Calculated properties

When the aqueous oxidation of the Si-Si bond of SiH(OH)2-SiH3 (a cluster model of silicon) by peracetic acid (3 further explicit waters, etchant at 1 mol/L, multistep oxidation) is calculated with PBE0-D3(BJ)/SMD//B3LYP-D4 (remark: this method missed its lab check; the change with temperature is unreliable), the base-10 logarithm of the per-bond Eyring rate in s⁻¹ at 80 °C and an etchant concentration of 1 mol L⁻¹ is 1.7.
We ran PBE0-D3(BJ)/SMD//B3LYP-D4 on the aqueous cleavage of the Si-C bond of Si(OH)3-CH=CH2 (a cluster model of a low-k film, as made or after a plasma) by HF (3 further explicit waters, etchant at 1 mol/L, associative path) (remark: this method missed its lab check; the change with temperature is unreliable) and found that its base-10 logarithm of the per-bond Eyring rate in s⁻¹ at 80 °C and an etchant concentration of 1 mol L⁻¹ is -8.0.
When the splitting of the Ge-Ge bond by HF under aqueous conditions in the GeH(GeH₃)(OH)-GeH₃ cluster representing germanium (3 extra explicit H2O, [etchant] = 1 M, direct route, no adduct) is calculated with LC-ωPBE-D3(BJ)/SMD//B3LYP-D4 (remark: this method missed its lab check; the change with temperature is unreliable; ωB97M-V's barriers for Ge and SiGe are far above those from measured etch rates), the base-10 logarithm of the per-bond Eyring rate in s⁻¹ at 80 °C and an etchant concentration of 1 mol L⁻¹ is -10.5.
We ran r²SCAN-D4/SMD//B3LYP-D4 on the aqueous reaction in which water, with the help of ethane-1,2-diamine, splits the Si–O bond of Si(CH₃)(OH)₂–OSiH₃ (a cluster model of a low-dielectric-constant organosilicate) (plus 3 explicit H2O, etchant conc. 1 M, proceeding associatively) (remark: this method missed its lab check; the change with temperature is unreliable) and found that its base-10 logarithm of the per-bond Eyring rate in s⁻¹ at 80 °C and an etchant concentration of 1 mol L⁻¹ is 3.0.
When the aqueous cleavage of the Si-O bond of Si(OSiH3)2(CH3)-OSiH3 (a cluster model of a low-k organosilicate) by water (helped by NH3) (3 further explicit waters, etchant at 1 mol/L, associative path) is calculated with ωB97M-V/C-PCM//B3LYP-D4 (remark: this method missed its lab check; the change with temperature is unreliable), the base-10 logarithm of the per-bond Eyring rate in s⁻¹ at 80 °C and an etchant concentration of 1 mol L⁻¹ is -0.9.
When the silicon nitride wet-etch step in which aqueous H₃O⁺ breaks the Si-N bond of the model cluster Si(NHSiH₃)₃-NH₂ by acid hydrolysis (plus 3 explicit H2O, etchant conc. 1 M, proceeding associatively) is calculated with ωB97M-V/C-PCM//B3LYP-D4 (remark: this method missed its lab check; the change with temperature is unreliable; ωB97M-V's Si-N barriers are far below those from measured etch rates), the base-10 logarithm of the per-bond Eyring rate in s⁻¹ at 80 °C and an etchant concentration of 1 mol L⁻¹ is 6.9 and the base-10 logarithm of the per-bond Eyring rate in s⁻¹ at 160 °C and an etchant concentration of 1 mol L⁻¹ is 7.8.
When the aqueous cleavage of the Si-O bond of Si(OH)3-OC2H5 (a cluster model of deposited SiO2) by HF2⁻ (plus 3 explicit H2O, etchant conc. 1 M, proceeding associatively) is calculated with PBE0-D3(BJ)/SMD//B3LYP-D4 (remark: this method missed its lab check; the change with temperature is unreliable), the base-10 logarithm of the per-bond Eyring rate in s⁻¹ at 80 °C and an etchant concentration of 1 mol L⁻¹ is 3.5.
We ran LC-ωPBE-D3(BJ)/SMD//B3LYP-D4 on the aqueous cleavage of the B-O bond of B(OH)2-OSi(OH)3 (a cluster model of borosilicate glass) by NH2OH (by its O) (3 further explicit waters, etchant at 1 mol/L, associative path) (remark: this method missed its lab check; the change with temperature is unreliable) and found that its base-10 logarithm of the per-bond Eyring rate in s⁻¹ at 80 °C and an etchant concentration of 1 mol L⁻¹ is 3.4.
We ran PBE0-D3(BJ)/SMD//B3LYP-D4 on aqueous Ge–H oxidation of germanium, modeled as a Ge(GeH₃)F₂-H cluster, with peracetic acid as the oxidant (extra explicit H2O: 3, etchant: 1 mol/L, mechanism: one-step oxidation) (remark: this method missed its lab check; the change with temperature is unreliable; B3LYP-D4 and ωB97M-V disagree, so the saddle may be misplaced; ωB97M-V's barriers for Ge and SiGe are far above those from measured etch rates) and found that its base-10 logarithm of the per-bond Eyring rate in s⁻¹ at 80 °C and an etchant concentration of 1 mol L⁻¹ is -4.5.
When the aqueous cleavage of the Hf-O bond of Hf(OH)3-OHf(OH)3 (a cluster model of HfO2) by OH⁻ (1 further explicit water, etchant at 1 mol/L, hydrolysis) is calculated with LC-ωPBE-D3(BJ)/SMD//B3LYP-D4 (remark: this method missed its lab check; the change with temperature is unreliable; the metal has fewer neighbors than in many solids, so may react far more easily than its film; the metal may hold too few waters; with so few waters the separated reactants lie too high, so the etchant seems too reactive; ωB97M-V's barriers on metals are below measured ones; forms with a further bridge, which can be much lower, were left out), the base-10 logarithm of the per-bond Eyring rate in s⁻¹ at 80 °C and an etchant concentration of 1 mol L⁻¹ is 4.1.
We ran r²SCAN-D4/SMD//B3LYP-D4 on NH₃-mediated In–As bond hydrolysis in In(OH)₂(H₂O)–AsH₂ (InAs cluster model) in water (3 additional explicit waters, etchant concentration 1 mol/L, via initial coordination of the entering group to the metal) (remark: this method missed its lab check; the change with temperature is unreliable; the metal has fewer neighbors than in many solids, so may react far more easily than its film; the metal may hold too few waters; ωB97M-V's barriers on metals are below measured ones) and found that its base-10 logarithm of the per-bond Eyring rate in s⁻¹ at 80 °C and an etchant concentration of 1 mol L⁻¹ is -1.2.
When the aqueous cleavage of the Sn-O bond of Sn(OH)3-OSn(OH)3 (a cluster model of SnO2) by acid hydrolysis with H3O⁺ (3 further explicit waters, etchant at 1 mol/L, hydrolysis) is calculated with PBE0-D3(BJ)/SMD//B3LYP-D4 (remark: this method missed its lab check; the change with temperature is unreliable; the metal has fewer neighbors than in many solids, so may react far more easily than its film; the metal may hold too few waters; ωB97M-V's barriers on metals are below measured ones; forms with a further bridge, which can be much lower, were left out), the base-10 logarithm of the per-bond Eyring rate in s⁻¹ at 80 °C and an etchant concentration of 1 mol L⁻¹ is 6.4 and the base-10 logarithm of the per-bond Eyring rate in s⁻¹ at 160 °C and an etchant concentration of 1 mol L⁻¹ is 7.5.
When Ge–H bond scission by OH⁻(aq) in the SiGe model cluster Ge(SiH₃)₂F–H (plus 3 explicit H2O, etchant conc. 1 M, proceeding associatively) is calculated with r²SCAN-D4/SMD//B3LYP-D4 (remark: this method missed its lab check; the change with temperature is unreliable; ωB97M-V's barriers for Ge and SiGe are far above those from measured etch rates), the base-10 logarithm of the per-bond Eyring rate in s⁻¹ at 80 °C and an etchant concentration of 1 mol L⁻¹ is 0.5.
When the aqueous cleavage of the Si-Br bond of Si(SiH3)3-Br (a cluster model of silicon after a halogen's etch) by HO2⁻ (keeping its O-O bond) (plus 3 explicit H2O, etchant conc. 1 M, proceeding associatively) is calculated with PBE0-D3(BJ)/SMD//B3LYP-D4 (remark: this method missed its lab check; the change with temperature is unreliable; rough, as its top isn't a saddle), the base-10 logarithm of the per-bond Eyring rate in s⁻¹ at 80 °C and an etchant concentration of 1 mol L⁻¹ is 6.2.
We ran LC-ωPBE-D3(BJ)/SMD//B3LYP-D4 on the aqueous cleavage of the Si-C bond of Si(OH)3-C(SiH3)3 (a cluster model of SiC or SiCO) by water (3 further explicit waters, in pure water, direct path with no adduct) (remark: this method missed its lab check; the change with temperature is unreliable) and found that its base-10 logarithm of the per-bond Eyring rate (s⁻¹) in neat water at 80 °C is -8.6 and its base-10 logarithm of the per-bond Eyring rate (s⁻¹) in neat water at 160 °C is -6.3.
We ran DLPNO-CCSD(T)/CBS//B3LYP-D4 plus ωB97M-V/SMD solvation on acidic Si–C hydrolysis (cluster: Si(OH)₂F-CH₃, model for: low-k SiCOH, etchant: aq. H₃O⁺) (plus 3 explicit H2O, etchant conc. 1 M, proceeding associatively) (remark: this method missed its lab check; the change with temperature is unreliable; probably too high, as the hydronium must stay beside the bond) and found that its base-10 logarithm of the per-bond Eyring rate in s⁻¹ at 80 °C and an etchant concentration of 1 mol L⁻¹ is -18.8 and its base-10 logarithm of the per-bond Eyring rate in s⁻¹ at 160 °C and an etchant concentration of 1 mol L⁻¹ is -14.9.
We ran PBE0-D3(BJ)/SMD//B3LYP-D4 on the aqueous cleavage of the B-N bond of B(OH)2-NHSiH3 (a cluster model of SiBN) by water (3 further explicit waters, in pure water, associative path) (remark: this method missed its lab check; the change with temperature is unreliable) and found that its base-10 logarithm of the per-bond Eyring rate (s⁻¹) in neat water at 80 °C is 0.7 and its base-10 logarithm of the per-bond Eyring rate (s⁻¹) in neat water at 160 °C is 1.2.
When Si–O bond scission in Si(OH)F₂-OSi(OH)₃, a molecular model of SiO₂, via acidic hydrolysis with H₃O⁺ in water (plus 3 explicit H2O, etchant conc. 1 M, proceeding associatively) is calculated with PBE0-D3(BJ)/SMD//B3LYP-D4 (remark: this method missed its lab check; the change with temperature is unreliable; probably too high, as the hydronium must stay beside the bond), the base-10 logarithm of the per-bond Eyring rate in s⁻¹ at 80 °C and an etchant concentration of 1 mol L⁻¹ is 0.3 and the base-10 logarithm of the per-bond Eyring rate in s⁻¹ at 160 °C and an etchant concentration of 1 mol L⁻¹ is 0.6.
When the aqueous cleavage of the Si-H bond of Si(OSiH3)3-H (a cluster model of silicon's native oxide) by water (helped by NH3) (plus 3 explicit H2O, etchant conc. 1 M, proceeding associatively) is calculated with PBE0-D3(BJ)/SMD//B3LYP-D4 (remark: this method missed its lab check; the change with temperature is unreliable), the base-10 logarithm of the per-bond Eyring rate in s⁻¹ at 80 °C and an etchant concentration of 1 mol L⁻¹ is 0.2.
When the reaction of HF₂⁻ with the cyclic Si(OH)₂O(SiH₂O)₂ cluster in water (strained SiO₂ model, breaking the Si–O bond of Si(OH)₂-O) (plus 3 explicit H2O, etchant conc. 1 M, proceeding associatively) is calculated with LC-ωPBE-D3(BJ)/SMD//B3LYP-D4 (remark: this method missed its lab check; the change with temperature is unreliable), the base-10 logarithm of the per-bond Eyring rate in s⁻¹ at 80 °C and an etchant concentration of 1 mol L⁻¹ is 4.0.
We ran r²SCAN-D4/SMD//B3LYP-D4 on the aqueous cleavage of the In-O bond of In(OH)F(H2O)-OIn(OH)2(H2O) (a cluster model of In2O3) by H3PO4 (3 further explicit waters, etchant at 1 mol/L, a path on which the metal first binds the new group) (remark: this method missed its lab check; the change with temperature is unreliable; the metal has fewer neighbors than in many solids, so may react far more easily than its film; the metal may hold too few waters; ωB97M-V's barriers on metals are below measured ones; forms with a further bridge, which can be much lower, were left out) and found that its base-10 logarithm of the per-bond Eyring rate in s⁻¹ at 80 °C and an etchant concentration of 1 mol L⁻¹ is 6.4 and its base-10 logarithm of the per-bond Eyring rate in s⁻¹ at 160 °C and an etchant concentration of 1 mol L⁻¹ is 7.5.
We ran ωB97M-V/C-PCM//B3LYP-D4 on the aqueous cleavage of the Si-Si bond of Si(SiH3)F2-SiH3 (a cluster model of silicon) by HF (no further explicit waters, etchant at 1 mol/L, direct path with no adduct) (remark: this method missed its lab check; the change with temperature is unreliable) and found that its base-10 logarithm of the per-bond Eyring rate in s⁻¹ at 80 °C and an etchant concentration of 1 mol L⁻¹ is -12.6.
When the aqueous cleavage of the Si-H bond of SiH(SiH3)2-H (a cluster model of silicon) by water (no further explicit waters, etchant at 1 mol/L, direct path with no adduct) is calculated with LC-ωPBE-D3(BJ)/SMD//B3LYP-D4 (remark: this method missed its lab check; the change with temperature is unreliable), the base-10 logarithm of the per-bond Eyring rate (s⁻¹) in neat water at 80 °C is -15.1 and the base-10 logarithm of the per-bond Eyring rate (s⁻¹) in neat water at 160 °C is -10.7.
When cleavage of the Si–O bond in Si(CH₃)₃-OSiH₃, a molecular model of low-k organosilicate glass, by the H₂F₃⁻ ion in water (3 extra explicit H2O, [etchant] = 1 M, direct route, no adduct) is calculated with r²SCAN-D4/SMD//B3LYP-D4 (remark: this method missed its lab check; the change with temperature is unreliable), the base-10 logarithm of the per-bond Eyring rate in s⁻¹ at 80 °C and an etchant concentration of 1 mol L⁻¹ is -0.4.
We ran PBE0-D3(BJ)/SMD//B3LYP-D4 on the cleavage of the Ga–N bond by aqueous Cl⁻ in the Ga(OH)₂(H₂O)-NHGa(OH)₂(H₂O) cluster model of GaN (3 additional explicit waters, etchant concentration 1 mol/L, via initial coordination of the entering group to the metal) (remark: this method missed its lab check; the change with temperature is unreliable; the metal has fewer neighbors than in many solids, so may react far more easily than its film; the metal may hold too few waters; ωB97M-V's barriers on metals are below measured ones; forms with a further bridge, which can be much lower, were left out) and found that its base-10 logarithm of the per-bond Eyring rate in s⁻¹ at 80 °C and an etchant concentration of 1 mol L⁻¹ is 4.4.
We ran r²SCAN-D4/SMD//B3LYP-D4 on the aqueous cleavage of the Ga-O bond of Ga(OH)2(H2O)-OGa(OH)2(H2O) (a cluster model of Ga2O3) by water (3 further explicit waters, in pure water, hydrolysis) (remark: this method missed its lab check; the change with temperature is unreliable; the metal has fewer neighbors than in many solids, so may react far more easily than its film; the metal may hold too few waters; ωB97M-V's barriers on metals are below measured ones; forms with a further bridge, which can be much lower, were left out) and found that its base-10 logarithm of the per-bond Eyring rate (s⁻¹) in neat water at 80 °C is 8.1 and its base-10 logarithm of the per-bond Eyring rate (s⁻¹) in neat water at 160 °C is 7.8.
We ran ωB97M-V/C-PCM//B3LYP-D4 on Si–N bond cleavage in the silicon nitride cluster model SiF₃-NHSiH₃ by two HF molecules in aqueous solution (associative reaction path, 1 M etchant as a preformed complex, 3 added explicit waters) (remark: this method missed its lab check; the change with temperature is unreliable; rough, as its top isn't a saddle; ωB97M-V's Si-N barriers are far below those from measured etch rates) and found that its decadic logarithm of the Eyring–Polanyi rate per bond in s⁻¹ at 80 °C with the pre-formed etchant complex at 1 mol dm⁻³ is 4.9.
We ran PBE0-D3(BJ)/SMD//B3LYP-D4 on the aqueous Si-Si bond oxidation reaction SiH₂(OH)-Si(OH)₃ + H₂O₂ (cluster model of silicon) (3 extra explicit H2O, [etchant] = 1 M, multistep oxidation pathway) (remark: this method missed its lab check; the change with temperature is unreliable) and found that its base-10 logarithm of the per-bond Eyring rate in s⁻¹ at 80 °C and an etchant concentration of 1 mol L⁻¹ is 0.2.
We ran r²SCAN-D4/SMD//B3LYP-D4 on aqueous-phase Si–O bond scission by HF in the Si model cluster SiH₂(SiH₃)-OH (plus 3 explicit H2O, etchant conc. 1 M, proceeding associatively) (remark: this method missed its lab check; the change with temperature is unreliable) and found that its base-10 logarithm of the per-bond Eyring rate in s⁻¹ at 80 °C and an etchant concentration of 1 mol L⁻¹ is 4.3.
When the aqueous cleavage of the Si-N bond of Si(OH)2-NH in the ring Si(OH)2NH(SiH2NH)2 (a cluster model of silicon nitride) by F⁻ (plus 3 explicit H2O, etchant conc. 1 M, proceeding associatively) is calculated with ωB97M-V/C-PCM//B3LYP-D4 (remark: this method missed its lab check; the change with temperature is unreliable; ωB97M-V's Si-N barriers are far below those from measured etch rates), the base-10 logarithm of the per-bond Eyring rate in s⁻¹ at 80 °C and an etchant concentration of 1 mol L⁻¹ is 1.6.
When the aqueous oxidation of the Si-Si bond of Si(SiH3)F2-SiH3 (a cluster model of silicon) by H2O2 (3 further explicit waters, etchant at 1 mol/L, multistep oxidation) is calculated with LC-ωPBE-D3(BJ)/SMD//B3LYP-D4 (remark: this method missed its lab check; the change with temperature is unreliable), the base-10 logarithm of the per-bond Eyring rate in s⁻¹ at 80 °C and an etchant concentration of 1 mol L⁻¹ is -0.6.
We ran ωB97M-V/C-PCM//B3LYP-D4 on the aqueous cleavage of the W-O bond of WO2(OH)-OWO2OH (a cluster model of WO3) by OH⁻ (1 further explicit water, etchant at 1 mol/L, hydrolysis) (remark: this method missed its lab check; the change with temperature is unreliable; the metal has fewer neighbors than in many solids, so may react far more easily than its film; the metal may hold too few waters; with so few waters the separated reactants lie too high, so the etchant seems too reactive; ωB97M-V's barriers on metals are below measured ones; forms with a further bridge, which can be much lower, were left out) and found that its base-10 logarithm of the per-bond Eyring rate in s⁻¹ at 80 °C and an etchant concentration of 1 mol L⁻¹ is 12.9.